Computed values

* the aqueous cleavage of the Si-O bond of SiF3-OSi(OSiH3)3 (a cluster model of SiO2) by F⁻, 3 further explicit waters, etchant at 1 mol/L, associative path: ωB97M-V/SMD//B3LYP-D4 (remark: this method missed its lab check) electronic energy of the fourth transition state relative to the separated reactants (Si-O breaks) -94.1 kJ/mol, electronic energy of the product complex relative to the separated reactants -114.5 kJ/mol
* HF2⁻-induced splitting of the Si–O bond in the borosilicate glass model SiF3-OB(OH)2 under aqueous conditions, associative pathway, 3 additional explicit waters, etchant concentration 1 mol/L: ωB97M-V/SMD//B3LYP-D4 (remark: this method missed its lab check) electronic energy of the fourth transition state relative to the separated reactants (Si-O breaks and H transfer) -84.2 kJ/mol, electronic energy of the product complex relative to the separated reactants -143.3 kJ/mol